{"formula": "tetragonal BaTeSe₂", "sg": "P4mm", "case": "(001) biaxial strain, ε = +1%", "xc": "BEEF-vdW", "atomic volume [A^3/atom]": 33}